Zn₂HgSTe₂ (space group Imm2) was studied in HISS, where its volume per atom equals 27 Å^3/atom. Ba₃Mg₃SbAs₂H₃ (space group R3) was studied in r2SCAN (remark: without LO-TO splitting), where its highest Γ-point phonon frequency equals 1027 1/cm. Within r2SCAN, YB₂C₂ (space group P4/mbm) (on the lattice of LaB2C2) is found to have a mean nearest-neighbour (NN) spacing of 1.793 angstrom and an average Y-site bond length (16 nearest neighbors) of 2.868 angstrom. NbWGe (space group P-62m) was studied in PBEsol, where its elastic stiffness coefficient c33 equals 312.0 GPa, its elastic stiffness coefficient c44 equals 132.8 GPa, its Poisson's ratio (Voigt–Reuss–Hill average) equals 0.306, its polycrystalline longitudinal sound velocity equals 5.519 km/s, its transverse acoustic velocity v_T in polycrystalline form equals 2.918 km/s and its Debye characteristic temperature from elastic data equals 387.1 K. Cd4Zn2SeS3Te2 (space group C2) was studied in LDA, where its electron effective mass m* equals 0.07 m_0. Within HSE06, ordered PbS₀.₄Se₀.₂Te₀.₄ (space group C2/m) (remark: doubtful) is found to have an electron effective mass m* of 0.15 m_0. Within SevenNet-0+D3(BJ) (machine-learned potential), orthorhombic diantimony triselenide (-3% biaxial strain in the (010) plane) is found to have a strain energy of 6.141 meV/atom and a direction-averaged in-plane stress σ_ip (positive for tension) of -1.339 GPa. Within HSE06, MgGa₂TiO₆ (space group R3) is found to have a calculated E_g (direct) of 5.260 eV. ordered GaP₀.₈Sb₀.₂ (space group R3m) (at 1.5 GPa) was studied in GFN1-xTB (tight binding), where its volume per atom equals 23 Å^3/atom. Within PBEsol, orthorhombic nickel monogermanide (+1% uniaxial strain along [001]) is found to have a softest optical mode frequency at q = 0 (negative if unstable) of 105.2 1/cm. Cs₂KI₃ (space group P3̄m1) was studied in evGW@r2SCAN, where its calculated E_g (direct) equals 6.920 eV. yttrium sulfofluoride (space group P6̄m2) was studied in PBEsol, where its calculated VBM–CBM gap equals 1.6 eV. silver aluminium diselenide (space group Pmn2₁) was studied in PBEsol+D3(BJ) (remark: doubtful: it includes the strain energy of another functional's geometry), where its ΔH_f equals -0.4 eV per atom. Within MACE-MPA-0 (machine-learned potential), RhCu₃ (space group P6̄m2) is found to have a softest optical mode frequency at q = 0 (negative if unstable) of 75.83 1/cm. Within r2SCAN, CdWN₂ (space group P6₃/mmc) (on the lattice of ZnWN2) is found to have a mean nearest-neighbour (NN) spacing of 2.115 angstrom and an average Cd-site bond length (6 nearest neighbors) of 2.242 angstrom. ordered Ge₀.₄Si₀.₆ (space group R3m) was studied in PBEsol, where its volume per atom equals 21 Å^3/atom.